Calculations on a shorted thin-film capacitor of wurtzite-structured GaN(0001) with N-terminated TiN(111) as top and bottom electrodes (8-cation-layer monodomain film, abrupt interfaces, NaCl-type TiN strained to match) with LDA on r²SCAN+rVV10 geometries (remark: the same calculation in r2SCAN+rVV10 missed its lab check; the electrode is strained by up to 6.6%; an electrode reconstructed; sensitive to the k-mesh; includes any change in the interface's bonding) yield a ΔΦ<sub>B</sub> for electrons (P away from electrode − P toward electrode) of 0.12 eV. Calculations on a parallel-plate capacitor of wurtzite-type AlN(0001) with both Pd(110) plates grounded (single-domain film of 8 cation layers, abrupt interfaces, fcc-Pd coherently strained to the film) with LDA on r²SCAN+rVV10 geometries (remark: the same calculation in r2SCAN+rVV10 missed its lab check; includes any change in the interface's bonding) yield a ΔΦ<sub>B</sub> for electrons (P away from electrode − P toward electrode) of 0.83 eV. Calculations on an MFM capacitor of tetragonal (P4mm) PbTiO<sub>3</sub> (001) with its VN(001) top and bottom electrodes shorted (17 cation planes thick, ending in TiO2, rock-salt VN strained to fit the film, abrupt single-domain model) with PBEsol with a finer k-mesh on r²SCAN+rVV10 geometries (remark: the same calculation in r2SCAN+rVV10 missed its lab check; the electrode is strained by up to 5.3%; sensitive to the k-mesh; carriers spilled into the film in r2SCAN+rVV10, so barriers and fields reflect a pinned band edge, not the interface; includes any change in the interface's bonding) yield a ΔΦ<sub>B</sub> for electrons (P away from electrode − P toward electrode) of 0.71 eV. Calculations on a shorted capacitor of wurtzite Al0.67Sc0.33N (0001) on Pt(111) and under Ti-ended TiN(111) (8 cation planes thick, ordered alloy with zigzag chains of the rarer cation, fcc Pt and rock-salt TiN strained to fit the film, abrupt single-domain model, at the bottom electrode) with TASK on r²SCAN+rVV10 geometries (remark: the same calculation in r2SCAN+rVV10 missed its lab check; the top electrode is strained by up to 5.6%; includes any change in the interface's bonding) yield a ΔΦ<sub>B</sub> for electrons (P away from electrode − P toward electrode) of -0.37 eV. With r²SCAN+rVV10, we obtain for a shorted capacitor of polar (Pca21) ZrO2 (001) between Zr-ended ZrN(111) electrodes (8 cation planes thick, rock-salt ZrN strained to fit the film, abrupt single-domain model, polarization counted from cubic fluorite) (remark: this method missed its lab check; the electrode is strained by up to 6.2%; a band edge is near the Fermi level in r2SCAN+rVV10, so carriers may spill into the film; includes any change in the interface's bonding) a ΔΦ<sub>B</sub> for electrons (P away from electrode − P toward electrode) of 0.39 eV, a change in electron Schottky barrier height on polarization reversal, scaled to a thick film (P away from minus toward the electrode) of 0.45 eV and an effective charge-screening length l<sub>eff</sub> of 0.037 Å. With spin-polarized r²SCAN+rVV10 on geometries relaxed without spin, we obtain for tetragonal (P4mm) BaTiO<sub>3</sub>(001) sandwiched between short-circuited Pt(001) electrodes (17 cation planes thick, ending in BaO, at -3% biaxial strain, fcc Pt strained to fit the film, single domain) (remark: the same calculation in r2SCAN+rVV10 missed its lab check; an interface reacted; includes any change in the interface's bonding) a ΔΦ<sub>B</sub> for electrons (P away from electrode − P toward electrode) of -0.31 eV. Calculations on a shorted thin-film capacitor of wurtzite-structured Al<sub>0.67</sub>Sc<sub>0.33</sub>N(0001) with Al-terminated RhAl(001) as top and bottom electrodes (8 cation monolayers, alloy ordered with zigzag chains of the minor cation, misfit taken up by straining the CsCl-type RhAl, atomically abrupt interfaces, no domain walls) with PBEsol on r²SCAN+rVV10 geometries (remark: the same calculation in r2SCAN+rVV10 missed its lab check; the electrode is strained by up to 5.3%; a band edge may be pinned at the Fermi level; includes any change in the interface's bonding) yield a ΔΦ<sub>B</sub> for electrons (P away from electrode − P toward electrode) of -1.01 eV. With r²SCAN+rVV10, we obtain for a P4mm PbZr<sub>0.5</sub>Ti<sub>0.5</sub>O<sub>3</sub>(001) slab between two SrO-terminated SrIrO<sub>3</sub>(001) electrodes held at the same potential (17 cation planes thick, ending in (Zr,Ti)O2, ordered alloy, cubic perovskite SrIrO3 strained to fit the film, abrupt single-domain model) (remark: this method missed its lab check; sensitive to spin; a band edge is near the Fermi level in r2SCAN+rVV10, so carriers may spill into the film; includes any change in the interface's bonding) a ΔΦ<sub>B</sub> for electrons (P away from electrode − P toward electrode) of 2.17 eV, a change in electron Schottky barrier height on polarization reversal, scaled to a thick film (P away from minus toward the electrode) of 2.90 eV and an effective charge-screening length l<sub>eff</sub> of 0.152 Å. With RPBE on r²SCAN+rVV10 geometries, we obtain for a short-circuited metal-ferroelectric-metal capacitor with (001)-oriented Pca21 ZrO<sub>2</sub> and WSi<sub>2</sub>(110) electrodes (8 cation planes thick, tetragonal WSi2 strained to fit the film, abrupt single-domain model, polarization counted from cubic fluorite) (remark: the same calculation in r2SCAN+rVV10 missed its lab check; the electrode is strained by up to 7.2%; includes any change in the interface's bonding) a ΔΦ<sub>B</sub> for electrons (P away from electrode − P toward electrode) of -0.65 eV. Calculations on a P4mm BaTiO<sub>3</sub>(001) slab between two SrO-terminated SrRuO<sub>3</sub>(001) electrodes held at the same potential (thickness 21 cation planes, terminated by TiO<sub>2</sub>, SrRuO<sub>3</sub> in the cubic perovskite structure strained to match the ferroelectric, abrupt junctions, single-domain state) with LDA on r²SCAN+rVV10 geometries (remark: the same calculation in r2SCAN+rVV10 missed its lab check; a band edge may be pinned at the Fermi level; includes any change in the interface's bonding) yield a ΔΦ<sub>B</sub> for electrons (P away from electrode − P toward electrode) of 0.76 eV. Calculations on a shorted thin-film capacitor of wurtzite-structured Al<sub>0.67</sub>Sc<sub>0.33</sub>N(0001) with N-terminated TaN(111) as top and bottom electrodes (monodomain ordered-alloy ferroelectric (zigzag minority-cation chains) 8 cation layers thick, B1 TaN constrained to its in-plane lattice, abrupt interfaces) with PBEsol on r²SCAN+rVV10 geometries (remark: the same calculation in r2SCAN+rVV10 missed its lab check; the electrode is strained by up to 5.4%; an electrode reconstructed; includes any change in the interface's bonding) yield a ΔΦ<sub>B</sub> for electrons (P away from electrode − P toward electrode) of 0.07 eV. With TASK on r²SCAN+rVV10 geometries, we obtain for a shorted thin-film capacitor of wurtzite-structured Al<sub>0.75</sub>Sc<sub>0.25</sub>N(0001) with N-terminated TaN(111) as top and bottom electrodes (monodomain ordered-alloy ferroelectric (zigzag minority-cation chains) 8 cation layers thick, B1 TaN constrained to its in-plane lattice, abrupt interfaces) (remark: the same calculation in r2SCAN+rVV10 missed its lab check; an electrode reconstructed; includes any change in the interface's bonding) a ΔΦ<sub>B</sub> for electrons (P away from electrode − P toward electrode) of -0.57 eV. With PBEsol with a finer k-mesh on r²SCAN+rVV10 geometries, we obtain for a shorted capacitor of wurtzite AlN (0001) between W(110) electrodes (8 cation planes thick, bcc W strained to fit the film, abrupt single-domain model) (remark: the same calculation in r2SCAN+rVV10 missed its lab check; includes any change in the interface's bonding) a ΔΦ<sub>B</sub> for electrons (P away from electrode − P toward electrode) of -0.75 eV. With r²SCAN+rVV10, we obtain for a parallel-plate capacitor of wurtzite-type Al<sub>0.67</sub>Sc<sub>0.33</sub>N(0001) with both Pt(111) plates grounded (8 cation planes thick, ordered alloy with zigzag chains of the rarer cation, fcc Pt strained to fit the film, abrupt single-domain model, with Al in place of all the outermost cations at its top interface, at the top electrode) (remark: this method missed its lab check; includes any change in the interface's bonding) a ΔΦ<sub>B</sub> for electrons (P away from electrode − P toward electrode) of 0.04 eV, a change in electron Schottky barrier height on polarization reversal, scaled to a thick film (P away from minus toward the electrode) of 0.04 eV and an effective charge-screening length l<sub>eff</sub> of 0.002 Å. With LDA on r²SCAN+rVV10 geometries, we obtain for wurtzite GaN(0001) sandwiched between short-circuited W-terminated WN(0001) electrodes (8 cation planes thick, NiAs-type WN strained to fit the film, single domain) (remark: the same calculation in r2SCAN+rVV10 missed its lab check; an interface reacted; carriers spilled into the film in r2SCAN+rVV10, so barriers and fields reflect a pinned band edge, not the interface; includes any change in the interface's bonding) a ΔΦ<sub>B</sub> for electrons (P away from electrode − P toward electrode) of -0.52 eV. Calculations on tetragonal (P4mm) PbTiO<sub>3</sub>(001) sandwiched between short-circuited Pt(001) electrodes (17 cation layers, PbO-terminated, -2% biaxial strain, fcc Pt strained to match the film, abrupt interfaces, single domain) with RPBE on r²SCAN+rVV10 geometries (remark: the same calculation in r2SCAN+rVV10 missed its lab check; includes any change in the interface's bonding) yield a ΔΦ<sub>B</sub> for electrons (P away from electrode − P toward electrode) of 0.64 eV. With PBEsol with a finer k-mesh on r²SCAN+rVV10 geometries, we obtain for a shorted capacitor of polar (Pca21) Hf0.5Zr0.5O2 (001) between Ti-ended TiN(111) electrodes (8 cation planes thick, ordered alloy, rock-salt TiN strained to fit the film, abrupt single-domain model, polarization counted from cubic fluorite, with 1/2 O added for each outermost cation at its top interface, at the bottom electrode) (remark: the same calculation in r2SCAN+rVV10 missed its lab check; includes any change in the interface's bonding) a ΔΦ<sub>B</sub> for electrons (P away from electrode − P toward electrode) of 0.27 eV. Calculations on a metal-ferroelectric-metal stack of (111)-oriented Pca2_1 Hf<sub>0.5</sub>Zr<sub>0.5</sub>O<sub>2</sub> and Al(111) electrodes at zero bias (t<sub>FE</sub> = 6 cation layers, ordered alloy, Al (FCC) strained to match the FE, single domain, abrupt metal/FE interfaces, P = 0 for cubic fluorite) with LDA on r²SCAN+rVV10 geometries (remark: the same calculation in r2SCAN+rVV10 missed its lab check; includes any change in the interface's bonding) yield a ΔΦ<sub>B</sub> for electrons (P away from electrode − P toward electrode) of -0.10 eV. Calculations on wurtzite GaN(0001) sandwiched between short-circuited Ti-terminated TiB<sub>2</sub>(0001) electrodes (monodomain ferroelectric 8 cation layers thick, AlB<sub>2</sub>-type TiB<sub>2</sub> constrained to its in-plane lattice, abrupt interfaces) with r²SCAN+rVV10 (remark: this method missed its lab check; the electrode is strained by up to 5.2%; carriers spilled into the film in r2SCAN+rVV10, so barriers and fields reflect a pinned band edge, not the interface; includes any change in the interface's bonding) yield a ΔΦ<sub>B</sub> for electrons (P away from electrode − P toward electrode) of -1.08 eV, a change in electron Schottky barrier height on polarization reversal, scaled to a thick film (P away from minus toward the electrode) of -1.03 eV and an effective charge-screening length l<sub>eff</sub> of -0.034 Å. Calculations on an MFM capacitor of tetragonal (P4mm) BaTiO<sub>3</sub> (001) with its TiN(001) top and bottom electrodes shorted (16 cation planes thick, ending in TiO2 below and BaO above, rock-salt TiN strained to fit the film, abrupt single-domain model, at the top electrode) with r²SCAN+rVV10 (remark: this method missed its lab check; the electrode is strained by up to 6.1%; carriers spilled into the film in r2SCAN+rVV10, so barriers and fields reflect a pinned band edge, not the interface; rough, as the potential in the film isn't linear; includes any change in the interface's bonding) yield a ΔΦ<sub>B</sub> for electrons (P away from electrode − P toward electrode) of -0.28 eV, a change in electron Schottky barrier height on polarization reversal, scaled to a thick film (P away from minus toward the electrode) of -0.31 eV and an effective charge-screening length l<sub>eff</sub> of -0.040 Å. Calculations on a ferroelectric Pca2_1 Hf<sub>0.5</sub>Zr<sub>0.5</sub>O<sub>2</sub>(001) film sandwiched between Mo(111) electrodes under short-circuit conditions (8 cation layers thick, ordered alloy, bcc Mo strained to match the film, abrupt interfaces, single domain, polarization referenced to cubic fluorite) with PBEsol with a finer k-mesh on r²SCAN+rVV10 geometries (remark: the same calculation in r2SCAN+rVV10 missed its lab check; the electrode is strained by up to 6.3%; an electrode reconstructed; includes any change in the interface's bonding) yield a ΔΦ<sub>B</sub> for electrons (P away from electrode − P toward electrode) of -0.70 eV. Calculations on a shorted capacitor of polar (Pca21) HfO2 (001) between Mo(110) electrodes (6 cation planes thick, bcc Mo strained to fit the film, abrupt single-domain model, polarization counted from cubic fluorite) with RPBE on r²SCAN+rVV10 geometries (remark: the same calculation in r2SCAN+rVV10 missed its lab check; the film is so thin that its interfaces distort its middle; includes any change in the interface's bonding) yield a ΔΦ<sub>B</sub> for electrons (P away from electrode − P toward electrode) of -0.19 eV. With PBEsol on r²SCAN+rVV10 geometries, we obtain for a ferroelectric Pca2_1 Hf<sub>0.5</sub>Zr<sub>0.5</sub>O<sub>2</sub>(001) film sandwiched between Pd(111) electrodes under short-circuit conditions (t<sub>FE</sub> = 8 cation layers, ordered alloy, Pd (FCC) strained to match the FE, single domain, abrupt metal/FE interfaces, P = 0 for cubic fluorite) (remark: the same calculation in r2SCAN+rVV10 missed its lab check; the electrode is strained by up to 5.4%; includes any change in the interface's bonding) a ΔΦ<sub>B</sub> for electrons (P away from electrode − P toward electrode) of -0.31 eV. With PBEsol on r²SCAN+rVV10 geometries, we obtain for an MFM capacitor of tetragonal (P4mm) PbTiO<sub>3</sub> (001) with its TiN(001) top and bottom electrodes shorted (17 cation planes thick, ending in PbO, rock-salt TiN strained to fit the film, abrupt single-domain model) (remark: the same calculation in r2SCAN+rVV10 missed its lab check; the electrode is strained by up to 8.1%; carriers spilled into the film in r2SCAN+rVV10, so barriers and fields reflect a pinned band edge, not the interface; includes any change in the interface's bonding) a ΔΦ<sub>B</sub> for electrons (P away from electrode − P toward electrode) of -0.05 eV. With TASK on r²SCAN+rVV10 geometries, we obtain for a shorted capacitor of polar (Pca21) Hf0.5Zr0.5O2 (001) between W(110) electrodes (8 cation planes thick, ordered alloy, bcc W strained to fit the film, abrupt single-domain model, polarization counted from cubic fluorite, with 1 O removed for each outermost cation at its top interface, at the top electrode) (remark: the same calculation in r2SCAN+rVV10 missed its lab check; includes any change in the interface's bonding) a ΔΦ<sub>B</sub> for electrons (P away from electrode − P toward electrode) of 1.23 eV. Calculations on a shorted thin-film capacitor of wurtzite-structured AlN(0001) with Co-terminated CoSi<sub>2</sub>(001) as top and bottom electrodes (monodomain film of 8 cation layers, CoSi<sub>2</sub> in the fluorite structure strained to match it, abrupt interfaces) with PBEsol on r²SCAN+rVV10 geometries (remark: the same calculation in r2SCAN+rVV10 missed its lab check; an electrode reconstructed; includes any change in the interface's bonding) yield a ΔΦ<sub>B</sub> for electrons (P away from electrode − P toward electrode) of 1.27 eV. Calculations on a shorted thin-film capacitor of wurtzite-structured AlN(0001) with N-terminated TiN(111) as top and bottom electrodes (8-cation-layer monodomain film, abrupt interfaces, NaCl-type TiN strained to match) with LDA on r²SCAN+rVV10 geometries (remark: the same calculation in r2SCAN+rVV10 missed its lab check; an electrode reconstructed; sensitive to the k-mesh; includes any change in the interface's bonding) yield a ΔΦ<sub>B</sub> for electrons (P away from electrode − P toward electrode) of -0.36 eV. With r²SCAN+rVV10, we obtain for a shorted capacitor of polar (Pca21) ZrO2 (001) between Pd(111) electrodes (8 cation planes thick, fcc Pd strained to fit the film, abrupt single-domain model, polarization counted from cubic fluorite) (remark: this method missed its lab check; the electrode is strained by up to 5.9%; includes any change in the interface's bonding) a ΔΦ<sub>B</sub> for electrons (P away from electrode − P toward electrode) of -0.34 eV, a change in electron Schottky barrier height on polarization reversal, scaled to a thick film (P away from minus toward the electrode) of -0.30 eV and an effective charge-screening length l<sub>eff</sub> of -0.024 Å. With PBEsol with a finer k-mesh on r²SCAN+rVV10 geometries, we obtain for a shorted capacitor of polar (Pca21) Hf0.5Zr0.5O2 (001) between Ag(111) electrodes (8 cation planes thick, ordered alloy, fcc Ag strained to fit the film, abrupt single-domain model, polarization counted from cubic fluorite) (remark: the same calculation in r2SCAN+rVV10 missed its lab check; includes any change in the interface's bonding) a ΔΦ<sub>B</sub> for electrons (P away from electrode − P toward electrode) of -0.15 eV. Calculations on a shorted capacitor of wurtzite Al0.67Sc0.33N (0001) between Al(001) electrodes (8 cation planes thick, ordered alloy with zigzag chains of the rarer cation, fcc Al strained to fit the film, abrupt single-domain model) with PBEsol on r²SCAN+rVV10 geometries (remark: the same calculation in r2SCAN+rVV10 missed its lab check; an electrode reconstructed; includes any change in the interface's bonding) yield a ΔΦ<sub>B</sub> for electrons (P away from electrode − P toward electrode) of -0.55 eV. With r²SCAN+rVV10, we obtain for a shorted capacitor of tetragonal (P4mm) PbTiO3 (001) between SrO-ended SrRuO3(001) electrodes (17 cation planes thick, ending in TiO2, cubic perovskite SrRuO3 strained to fit the film, abrupt single-domain model, with Hf in place of all the outermost cations at its top interface, at the top electrode) (remark: this method missed its lab check; sensitive to spin; a band edge is near the Fermi level in r2SCAN+rVV10, so carriers may spill into the film; carriers spilled into the film in r2SCAN+rVV10, so barriers and fields reflect a pinned band edge, not the interface; includes any change in the interface's bonding) a ΔΦ<sub>B</sub> for electrons (P away from electrode − P toward electrode) of 0.85 eV, a change in electron Schottky barrier height on polarization reversal, scaled to a thick film (P away from minus toward the electrode) of 1.31 eV and an effective charge-screening length l<sub>eff</sub> of 0.063 Å. Calculations on a shorted capacitor of wurtzite AlN (0001) between Ru(0001) electrodes (6 cation planes thick, hcp Ru strained to fit the film, abrupt single-domain model) with r²SCAN+rVV10 (remark: this method missed its lab check; the film is so thin that its interfaces distort its middle; sensitive to the k-mesh; includes any change in the interface's bonding) yield a ΔΦ<sub>B</sub> for electrons (P away from electrode − P toward electrode) of -0.15 eV, a change in electron Schottky barrier height on polarization reversal, scaled to a thick film (P away from minus toward the electrode) of -0.15 eV and an effective charge-screening length l<sub>eff</sub> of -0.005 Å.